formula  space group  theory  result
BaGa2Te4  Cccm, No. 66  r2SCAN+rVV10  one-dimensional r.m.s. amplitude of vibration of barium atoms at 298 K 0.130 Å; one-dimensional r.m.s. amplitude of vibration of gallium atoms at 298 K 0.122 Å; one-dimensional r.m.s. amplitude of vibration of tellurium atoms at 298 K 0.122 Å
aluminum arsenide  -  r²SCAN  one-dimensional r.m.s. amplitude of vibration of aluminum atoms at 298 K 0.089 Å; one-dimensional r.m.s. amplitude of vibration of arsenic atoms at 298 K 0.083 Å